Relaxed structures from a DFT study of the reaction Ru(C2H5)Cp(CO)2* → Ru(C2H5)(CO)2* + (Cp)* on Ru(0001) precovered with 5.0 C2H5 per nm²

They can include metastable forms and reference structures, such as a clean host or a free molecule. Learned potentials proposed many of the starting structures, and made any amorphous part.

A slab (C16H40Ru100), relaxed in rev-vdW-DF2 with the first 50 atoms held:
156
Lattice="13.5531 0 0 -6.7765 11.7373 0 0 0 25" pbc="T T F"
Ru 0 1.565 6
Ru 2.711 1.565 6
Ru 5.421 1.565 6
Ru 8.132 1.565 6
Ru 10.842 1.565 6
Ru -1.355 3.912 6
Ru 1.355 3.912 6
Ru 4.066 3.912 6
Ru 6.777 3.912 6
Ru 9.487 3.912 6
Ru -2.711 6.26 6
Ru 0 6.26 6
Ru 2.711 6.26 6
Ru 5.421 6.26 6
Ru 8.132 6.26 6
Ru -4.066 8.607 6
Ru -1.355 8.607 6
Ru 1.355 8.607 6
Ru 4.066 8.607 6
Ru 6.776 8.607 6
Ru -5.421 10.955 6
Ru -2.711 10.955 6
Ru 0 10.955 6
Ru 2.711 10.955 6
Ru 5.421 10.955 6
Ru 1.355 0.782 8.138
Ru 4.066 0.782 8.138
Ru 6.777 0.782 8.138
Ru 9.487 0.782 8.138
Ru 12.198 0.782 8.138
Ru 0 3.13 8.138
Ru 2.711 3.13 8.138
Ru 5.421 3.13 8.138
Ru 8.132 3.13 8.138
Ru 10.843 3.13 8.138
Ru -1.355 5.477 8.138
Ru 1.355 5.477 8.138
Ru 4.066 5.477 8.138
Ru 6.777 5.477 8.138
Ru 9.487 5.477 8.138
Ru -2.711 7.825 8.138
Ru 0 7.825 8.138
Ru 2.711 7.825 8.138
Ru 5.421 7.825 8.138
Ru 8.132 7.825 8.138
Ru -4.066 10.172 8.138
Ru -1.355 10.172 8.138
Ru 1.355 10.172 8.138
Ru 4.066 10.172 8.138
Ru 6.777 10.172 8.138
Ru 2.718 6.247 10.248
Ru -1.362 8.613 10.244
Ru 4.068 8.611 10.238
Ru 0.009 10.955 10.247
Ru -0.001 1.561 10.282
Ru 2.705 1.566 10.269
Ru 5.417 1.553 10.267
Ru 8.123 1.559 10.28
Ru 10.843 1.589 10.268
Ru -1.377 3.902 10.28
Ru 1.367 3.919 10.272
Ru 4.056 3.919 10.252
Ru 6.769 3.935 10.276
Ru 9.491 3.907 10.307
Ru 5.425 6.244 10.277
Ru -2.703 6.266 10.287
Ru 0.008 6.263 10.283
Ru 8.112 6.256 10.277
Ru -4.051 8.612 10.273
Ru 1.36 8.622 10.269
Ru 6.769 8.612 10.296
Ru 2.711 10.94 10.252
Ru 5.423 10.942 10.278
Ru -5.423 10.955 10.279
Ru -2.717 10.955 10.274
Ru 9.5 0.748 12.321
Ru 12.213 0.746 12.342
Ru 1.382 0.773 12.333
Ru 4.025 0.79 12.321
Ru 6.756 0.857 12.349
Ru 0.027 3.099 12.318
Ru 2.726 3.132 12.319
Ru 5.366 3.148 12.307
Ru 8.102 3.098 12.341
Ru -1.3 5.478 12.348
Ru 9.501 5.499 12.337
Ru -0.025 7.839 12.306
Ru 2.711 7.836 12.31
Ru 5.411 7.841 12.335
Ru 8.156 7.864 12.342
Ru -4.078 10.212 12.338
Ru 6.811 10.181 12.34
Ru 10.814 3.141 12.438
Ru 1.306 5.442 12.364
Ru 6.778 5.496 12.423
Ru 4.009 5.56 12.398
Ru -2.761 7.803 12.366
Ru -1.343 10.211 12.359
Ru 1.267 10.168 12.382
Ru 4.058 10.235 12.36
C 3.887 6.914 14.087
C -3.856 7.171 14.095
H 3.085 7.779 14.13
C 4.067 11.529 14.083
H 9.963 0.527 14.219
H 11.752 0.488 14.243
C 7.03 1.796 14.249
H 4.843 7.531 14.248
H 8.647 7.625 14.229
C 0.156 10.019 14.246
H 7.708 2.716 14.277
C 0.318 5.203 14.265
H -0.803 5.425 14.324
H 9.494 6.047 14.25
H -0.966 10.324 14.267
H 0.298 2.97 14.471
H -0.165 7.842 14.468
H 5.086 2.822 14.607
C 10.94 3.269 14.62
C 6.807 5.357 14.59
H 5.877 4.795 14.749
H 7.659 1.058 14.775
H 11.811 2.622 14.806
H -2.28 4.303 14.804
H 7.623 4.65 14.799
H 0.728 6.06 14.824
H 0.586 10.852 14.828
C 0.589 3.903 15.019
C 0.256 8.715 15.029
C 5.798 2.119 15.096
H 1.667 3.789 15.212
H 6.567 7.484 15.224
H 5.218 1.201 15.284
H 1.298 8.47 15.278
C 3.617 6.218 15.432
H -2.139 7.083 15.44
C -3.104 7.603 15.367
H -2.913 8.686 15.353
H 3.15 10.023 15.374
H 4.931 10.017 15.397
C 4.043 10.664 15.358
H 2.591 5.835 15.456
H 9.478 1.928 15.593
H 9.029 3.643 15.639
H 4.291 5.368 15.596
C 6.896 6.504 15.606
C 9.881 2.948 15.669
H 0.041 3.85 15.979
H 7.924 6.639 15.969
H -0.333 8.745 15.965
H 6.072 2.574 16.066
H 3.744 6.918 16.278
H -3.683 7.368 16.278
H 4.033 11.292 16.267
H 6.284 6.282 16.498
H 10.325 3.038 16.679
